First-principles data

DFT-HSE06 run on O vacancy with added 2 H near the interface of amorphous SiO2 on amorphous InGaZnO4 (model 2), a-InGaZnO4 side of interface 1, d = 3.2 Å (remark: one site in one model; one charge is only metastable; the glass itself may hold the carrier; the passivant doesn't stay bonded at the defect; the defect moves or rebonds away from this site; an unsure charge correction; its depth differs with its charge; this method missed its lab check) finished: trap energy E_T − E_V for the +4/+2 transition, with respect to the a-InGaZnO4 valence band = 2.76 eV